{"compound": "wurtzite GaN", "space_group": "P63mc", "system": "Mn on Ga's site next to P on N's site, charge +2, spin 1, about C3v symmetry, nucleus: Ga with 4 N at 1.94 to 1.98 Å, 4.82 Å from the atom with the most spin", "method": "HSE06", "remark": "the isotropic part lacks core polarization", "⁶⁹Ga A-tensor eigenvalue of least magnitude [MHz]": 1.00, "middle principal value of A(⁶⁹Ga) by magnitude [MHz]": 1.00, "largest-magnitude principal value of the ⁶⁹Ga hyperfine tensor [MHz]": 2.19}